Computed values

AlHg2AgSe4 (I-42m, no. 121) by r²SCAN => ionisation energy of a hydrogen-like donor 2.5 meV, donor Bohr radius 155.9 Å, static dielectric constant for point-charge screening 18.6
GaMo2C MAX phase (P6_3/mmc, no. 194) by r2SCAN with the coupling to phonons => Sommerfeld constant γ from r2SCAN 9.71 mJ/(mol K²)